Computed values

1. CuSc3N (Pm-3m): DFT (r2SCAN) formation enthalpy -0.92 eV/atom
2. Sr2La2Mn4O11 (I4/mmm): r²SCAN+U formation enthalpy -2.77 eV/atom